Formula  Space group  Method  Result
Hf4CoP  I422, #97  GGA-PBEsol  compression modulus 151 GPa
RbClF6  R-3m, #166  TM  heat of formation -1.26 eV atom⁻¹